First-principles data

compound; space group; case; method; remark; result
marcasite-type RuAs2; Pnnm; -; PET-OMAD-S (machine-learned potential); without LO-TO splitting; highest optical phonon frequency at Γ 298 1/cm
ordered In0.5Sc0.5N; P-4m2; fixed InGaN2 cell; GW (G0W0@PBE); -; calculated direct band gap 3.211 eV